RPBE on rescaled r2SCAN geometries predicts that a free-standing (112̄0) slab, 0.68 nm thick, of ruthenium metal (No. 194) (5 layers of atoms, upper face decorated with ordered hydrogen adatoms at an areal density of 5 nm⁻²) (remark: not checked against measurements) has an adsorption energy per H atom (against ½ H2, negative if bound, without zero-point energy) of -0.37 eV.

r2SCAN predicts that a free-standing (100) slab, 1.06 nm thick, of titanium mononitride (No. 225) (5 layers of atoms, upper face decorated with ordered hydrogen adatoms at an areal density of 5.6 nm⁻²) (remark: not checked against measurements; the adsorbed layer is unstable against desorbing as molecules) has an adsorption energy per H atom (against ½ H2, negative if bound, without zero-point energy) of 0.34 eV.